{"formula": "(001)-oriented Mg2ZnO3 surface", "sg": "C2/m, #12", "case": "5.7 Å film", "xc": "rigid-ion Morse (force field)", "γ_surf [J m⁻²]": 1.56}
{"formula": "(100)-oriented marcasite-type RuSb2 surface", "sg": "Pnnm, #58", "case": "15.0 Å film", "xc": "PET-OMAD-S (machine-learned potential)", "γ_surf [J m⁻²]": 1.75}
{"formula": "FeCoNi2B2", "sg": "Fmm2", "case": "(110) surface, 5.4 Å film", "xc": "MACE-MPA-0 (machine-learned potential)", "γ_surf [J m⁻²]": 2.73}
{"formula": "(010)-oriented monoclinic HfO2 surface", "case": "5.2 Å film", "xc": "DFT (r2SCAN)", "remark": "doubtful: it includes the strain energy of another functional's geometry", "γ_surf [J m⁻²]": 2.76}
{"formula": "(100)-oriented monoclinic InGaO3 surface", "case": "19.4 Å film", "xc": "DFT (PBE)", "γ_surf [J m⁻²]": 0.40}
{"formula": "(001)-oriented monoclinic LaTaO4 surface", "case": "3.8 Å film", "xc": "DFT (PBEsol)", "remark": "doubtful: it includes the strain energy of another functional's geometry", "γ_surf [J m⁻²]": 0.87}
{"formula": "(0001)-oriented HfC surface", "sg": "P6_3/mmc, #194", "case": "11.6 Å film", "measured": "HfC (phase not stated): mean surface energy 1.825 J/m² (1773 K, multiphase equilibrium)", "xc": "PET-MAD-S 1.6 (machine-learned potential)", "γ_surf [J m⁻²]": 1.79}
{"formula": "(010)-oriented HfTi3N2 surface", "sg": "Amm2, #38", "case": "7.0 Å film", "xc": "PET-OMAD-S (machine-learned potential)", "γ_surf [J m⁻²]": 2.09}
{"formula": "(110)-oriented cubic AlP surface", "case": "11.6 Å film", "xc": "DFT (PBEsol)", "γ_surf [J m⁻²]": 1.00}
{"formula": "(10-10)-oriented ZrN surface", "sg": "P6_3/mmc, #194", "case": "11.1 Å film", "xc": "DFT (r2SCAN)", "γ_surf [J m⁻²]": 2.21}
{"formula": "LaCu2Sn2", "sg": "P4/nmm", "case": "(100) surface, 9.0 Å film", "xc": "DFT (PBE)", "γ_surf [J m⁻²]": 0.90}
{"formula": "(010)-oriented ZrTiGe2 surface", "sg": "Amm2, #38", "case": "7.7 Å film", "xc": "DFT (PBEsol)", "remark": "doubtful: it includes the strain energy of another functional's geometry", "γ_surf [J m⁻²]": 1.76}
{"formula": "(010)-oriented Ga3PAsSb surface", "sg": "Cm, #8", "case": "4.1 Å film", "xc": "PBE+D3(BJ)", "remark": "doubtful: it includes the strain energy of another functional's geometry", "γ_surf [J m⁻²]": 0.64}
{"formula": "beta-FeB", "sg": "Pnma", "case": "(001) surface, 4.0 Å film", "xc": "SevenNet-0 (machine-learned potential)", "γ_surf [J m⁻²]": 2.61}
{"formula": "Pb2SeTe", "sg": "R-3m", "case": "(11-20) surface, 8.9 Å film", "xc": "revTPSS", "remark": "doubtful: it includes the strain energy of another functional's geometry", "γ_surf [J m⁻²]": 0.32}
{"formula": "(110)-oriented TiSnS4 surface", "sg": "Imma, #74", "case": "12.5 Å film", "xc": "DFT (PBE)", "remark": "doubtful: it includes the strain energy of another functional's geometry", "γ_surf [J m⁻²]": 0.27}
{"formula": "(11-20)-oriented CdGePAs surface", "sg": "R3m, #160", "case": "6.1 Å film", "xc": "DFT (PBEsol)", "γ_surf [J m⁻²]": 0.40}
{"formula": "(100)-oriented CsRbO2 surface", "sg": "Imm2, #44", "case": "6.3 Å film", "xc": "DFT (r2SCAN)", "γ_surf [J m⁻²]": 0.45}
{"formula": "(110)-oriented YScInN3 surface", "sg": "I4mm, #107", "case": "9.4 Å film", "xc": "DFT (PBEsol)", "γ_surf [J m⁻²]": 0.97}
{"formula": "FeCo", "sg": "P-6m2", "case": "(11-20) surface, 7.3 Å film", "xc": "DFT (PBEsol)", "remark": "doubtful", "γ_surf [J m⁻²]": 3.83}
{"formula": "(10-10)-oriented AgCl surface", "sg": "P6_3mc, #186", "case": "14.6 Å film", "xc": "rSCAN", "remark": "doubtful: it includes the strain energy of another functional's geometry", "γ_surf [J m⁻²]": 0.06}
{"formula": "(11-20)-oriented GaAlNAs surface", "sg": "R3m, #160", "case": "7.1 Å film", "xc": "PET-OMat-S (machine-learned potential)", "γ_surf [J m⁻²]": 0.10}
{"formula": "MgCuO2", "sg": "I41/amd", "case": "(001) surface, 4.5 Å film", "xc": "PW91", "remark": "doubtful: it includes the strain energy of another functional's geometry", "γ_surf [J m⁻²]": 0.25}
{"formula": "(10-10)-oriented wurtzite GaN surface", "sg": "P6_3mc, #186", "case": "8.3 Å film", "xc": "DFT (PBEsol)", "γ_surf [J m⁻²]": 1.75}
{"formula": "(001)-oriented B20 MnSi surface", "case": "8.9 Å film", "xc": "DFT (PBE)", "remark": "doubtful: it includes the strain energy of another functional's geometry", "γ_surf [J m⁻²]": 2.07}
{"formula": "(100)-oriented Sc2GaN3 surface", "sg": "Cmc2_1, #36", "case": "16.1 Å film", "xc": "DFT (PBEsol)", "γ_surf [J m⁻²]": 1.58}
{"formula": "(0001)-oriented hcp Ru surface", "sg": "P6_3/mmc, #194", "case": "17.2 Å film", "xc": "PET-OMat-S (machine-learned potential)", "γ_surf [J m⁻²]": 2.45}
{"formula": "(010)-oriented Ta2O5 surface", "sg": "Pmmn, #59", "case": "6.5 Å film", "xc": "DFT (PBE)", "γ_surf [J m⁻²]": 0.71}
{"formula": "Li2NbBiO6", "sg": "R-3", "case": "(11-20) surface, 7.8 Å film", "xc": "BLYP", "remark": "doubtful: it includes the strain energy of another functional's geometry", "γ_surf [J m⁻²]": 0.80}
{"formula": "(11-20)-oriented GaAlN2 surface", "sg": "P3m1, #156", "case": "7.9 Å film", "xc": "DFT (PBE)", "remark": "doubtful: it includes the strain energy of another functional's geometry", "γ_surf [J m⁻²]": 2.02}
{"formula": "(010)-oriented Ag2S surface", "sg": "Cmcm, #63", "case": "6.9 Å film", "xc": "DFT (PBEsol)", "γ_surf [J m⁻²]": 0.23}
{"formula": "(110)-oriented half-Heusler HfNiSi surface", "case": "4.0 Å film", "xc": "RPBE", "remark": "doubtful: it includes the strain energy of another functional's geometry", "γ_surf [J m⁻²]": 1.98}